Calculated properties

HfNb2C2 in Immm; PBEsol; θD from elastic constants 527.3 K
BaSrTa4O12 in P2/m; MACE-MPA-0 (machine-learned potential); θD from elastic constants 399.1 K
Cd2Zn3S2Se3 in R3m; PBEsol; θD from elastic constants 247.4 K
MgZnGeSe4 in I-4; PBEsol; θD from elastic constants 238.6 K
YNi4Sn in Cmmm; HSE06; θD from elastic constants 368.2 K
MgTi2Cr in P4/mmm; N12; θD from elastic constants 246.7 K
MgLi2SiSSe3 in Cm; PBEsol; θD from elastic constants 264.0 K
Sr3CaAu4Sb4 in Fmm2; PET-OMAD-S (machine-learned potential); θD from elastic constants 202.2 K
Zr2CO in P4/mmm; HSE06; θD from elastic constants 655.7 K
HgZn5S4Se2 in P3m1; PBEsol; θD from elastic constants 277.0 K
In3BP4 in P-4m2; PBEsol; θD from elastic constants 336.5 K
AgInI4 in I-4; PBEsol; θD from elastic constants 92.72 K
CaPdCuGa in R3m; PBEsol; θD from elastic constants 269.4 K
Ga6AlSb7 in I-4m2; PBEsol; θD from elastic constants 259.6 K
Mg2Zn2S3Te in Amm2; PBE0+SOC; θD from elastic constants 299.1 K
Ag4Zn2Ge in Cmmm; PBEsol; θD from elastic constants 246.3 K
Y2AuZn in P4/mmm; PBEsol; θD from elastic constants 250.8 K
ordered ZrIn0.5Al0.5 in P4/mmm; HSE06; θD from elastic constants 368.1 K
KNaZnTe2 in I-4m2; vdW-DF3-opt1; θD from elastic constants 150.2 K
RbKCa2P2 in P4mm; PBEsol; θD from elastic constants 232.0 K
NaIrSe2 in R-3m; PBEsol; θD from elastic constants 240.3 K
MgPbSn4Se5S in Pm; PBEsol; θD from elastic constants 223.4 K
ZnAlAsSe in R3m; PBEsol; θD from elastic constants 322.9 K
Ti2ZnAl in I4/mmm; PBEsol; θD from elastic constants 444.4 K